Simulation summary

## CrGe2Sc (Pbam, No. 55)
r2SCAN meta-GGA results
E_f: -0.51 eV per atom

## O8Pb3Sr2 (C2/m, No. 12)
r2SCAN meta-GGA results
E_f: -1.72 eV per atom